amorphous In-Ga-Zn oxide (In:Ga:Zn = 2:3:1), Zn atom (bonded to 4 O; 2.49 Å from the defect) at an O vacancy (charge +2; the missing O was bonded to 2 Ga and 1 Zn; nearest metals Ga at 1.7 Å, Ga at 2.3 Å, Zn at 2.5 Å, Ga at 3.4 Å and Zn at 3.7 Å)
functional: LAK on r²SCAN geometries
remark: such values missed their lab check; a learned potential made the glass; includes a lasting rearrangement of the glass
C_Q(⁶⁷Zn): -22.0 MHz

amorphous 1:2:1 indium-gallium-zinc oxide, Zn atom (bonded to 4 O; 1.98 Å from the defect) at an O vacancy (charge +2; the missing O was bonded to 1 In and 2 Zn; nearest metals Zn at 2.0 Å, In at 2.0 Å, Zn at 2.1 Å, Ga at 3.5 Å and In at 3.7 Å)
functional: LAK on r²SCAN geometries
remark: such values missed their lab check; a learned potential made the glass; includes a lasting rearrangement of the glass; the sign means little, as η is near 1
C_Q(⁶⁷Zn): 29.6 MHz

amorphous In-Zn oxide (In:Zn = 1:5), Zn atom (bonded to 4 O at 1.95 to 2.05 Å), defect-free, quenched sample 6
functional: r2SCAN
remark: such values missed their lab check; a learned potential made the glass
C_Q(⁶⁷Zn): 15.5 MHz
electric-field-gradient (EFG) asymmetry η: 0.74

amorphous Ga-Zn-O with Ga:Zn = 1:2, Zn atom (bonded to 4 O at 1.92 to 2.00 Å), defect-free, quenched sample 7
functional: r2SCAN
remark: such values missed their lab check; a learned potential made the glass
C_Q(⁶⁷Zn): 27.1 MHz
electric-field-gradient (EFG) asymmetry η: 0.33

amorphous Ga-Zn-O with Ga:Zn = 2:1, Zn atom (bonded to 4 O at 1.90 to 2.25 Å), defect-free, quenched sample 6
functional: HSE06 on r²SCAN geometries
remark: such values missed their lab check; a learned potential made the glass
C_Q(⁶⁷Zn): 46.7 MHz

amorphous Ga-Zn-O with Ga:Zn = 1:1, Zn atom (bonded to 3 O; to 4 O without the defect; 1.72 Å from the defect) at an O vacancy (charge 0; the missing O was bonded to 1 Ga and 2 Zn; nearest metals Ga at 1.5 Å, Zn at 1.6 Å, Zn at 1.7 Å, Zn at 3.5 Å and Zn at 3.6 Å)
functional: r2SCAN
remark: such values missed their lab check; a learned potential made the glass
C_Q(⁶⁷Zn): -15.0 MHz
electric-field-gradient (EFG) asymmetry η: 0.79

low-density amorphous InGaZnO4 (5.24 g/cm³), Zn atom (with a share of the trapped electrons; neighbours O at 1.95, 2.00 and 2.27 Å; nearest metal Ga at 2.35 Å; 2.57 Å from the defect) at interstitial H (charge -1; as a hydroxyl; nearest metals Zn at 2.6 Å, In at 2.7 Å, Ga at 3.4 Å, Ga at 3.5 Å and Zn at 3.6 Å)
functional: HSE06 on r²SCAN geometries
remark: such values missed their lab check; a learned potential made the glass; metals trap two of the electrons, and in HSE06 such forms are almost never as stable as charge +1; includes a lasting rearrangement of the glass
C_Q(⁶⁷Zn): -31.1 MHz
electric-field-gradient (EFG) asymmetry η: 0.85

amorphous In-Zn-O with In:Zn = 1:3, Zn atom (bonded to 4 O at 1.91 to 2.00 Å), defect-free, quenched sample 7
functional: HSE06 on r²SCAN geometries
remark: such values missed their lab check; a learned potential made the glass
C_Q(⁶⁷Zn): -16.0 MHz

amorphous In-Zn-O with In:Zn = 1:2, Zn atom (with a share of the trapped electrons; neighbours O at 1.96, 1.99 and 2.08 Å; nearest metal Zn at 2.44 Å; 1.65 Å from the defect) at an O vacancy (charge 0; the missing O was bonded to 3 Zn; nearest metals Zn at 1.5 Å, Zn at 1.7 Å, Zn at 1.7 Å, Zn at 2.9 Å and Zn at 3.2 Å)
functional: LAK on r²SCAN geometries
remark: such values missed their lab check; a learned potential made the glass
C_Q(⁶⁷Zn): 17.0 MHz
electric-field-gradient (EFG) asymmetry η: 0.84

amorphous Ga-Zn-O with Ga:Zn = 1:5, Zn atom (bonded to 4 O at 1.94 to 2.15 Å), defect-free, quenched sample 3
functional: r2SCAN
remark: such values missed their lab check; a learned potential made the glass
C_Q(⁶⁷Zn): 16.9 MHz
electric-field-gradient (EFG) asymmetry η: 0.82

amorphous 1:1:4 indium-gallium-zinc oxide, Zn atom (bonded to 4 O and 1 H; to 4 O without the defect; 2.17 Å from the defect) at interstitial H (charge -1; as H on metal; nearest metals Zn at 1.9 Å, In at 1.9 Å, Zn at 2.2 Å, Zn at 2.5 Å and Zn at 3.2 Å)
functional: LAK on r²SCAN geometries
remark: such values missed their lab check; a learned potential made the glass; usually not the lowest form at this charge; includes a lasting rearrangement of the glass
C_Q(⁶⁷Zn): -11.2 MHz

amorphous 2:1:3 indium-gallium-zinc oxide, Zn atom (bonded to 4 O; 3.32 Å from the defect) at interstitial H (charge +1; as a hydroxyl; nearest metals Zn at 2.3 Å, Ga at 2.5 Å, Ga at 2.6 Å, In at 2.6 Å and In at 2.9 Å)
functional: r2SCAN
remark: such values missed their lab check; a learned potential made the glass; the sign means little, as η is near 1
C_Q(⁶⁷Zn): 19.7 MHz
electric-field-gradient (EFG) asymmetry η: 0.90

amorphous 5:1:6 indium-gallium-zinc oxide, Zn atom (bonded to 4 O at 1.93 to 2.00 Å), defect-free, quenched sample 5
functional: r2SCAN
remark: such values missed their lab check; a learned potential made the glass
C_Q(⁶⁷Zn): 9.6 MHz
electric-field-gradient (EFG) asymmetry η: 0.33

amorphous In-Zn-O with In:Zn = 1:1, Zn atom (bonded to 4 O at 1.97 to 2.02 Å), defect-free, quenched sample 6
functional: HSE06 on r²SCAN geometries
remark: such values missed their lab check; a learned potential made the glass
C_Q(⁶⁷Zn): -8.7 MHz

amorphous In-Zn-O with In:Zn = 2:1, Zn atom (bonded to 5 O at 2.01 to 2.39 Å), defect-free, quenched sample 4
functional: HSE06 on r²SCAN geometries
remark: such values missed their lab check; a learned potential made the glass
C_Q(⁶⁷Zn): -10.5 MHz

amorphous 1:3:6 indium-gallium-zinc oxide, Zn atom (bonded to 4 O; 2.11 Å from the defect) at an O vacancy (charge +2; the missing O was bonded to 4 Zn; nearest metals Zn at 2.1 Å, Zn at 2.6 Å, Zn at 2.8 Å, Zn at 2.9 Å and Ga at 3.5 Å)
functional: LAK on r²SCAN geometries
remark: such values missed their lab check; a learned potential made the glass
C_Q(⁶⁷Zn): 30.4 MHz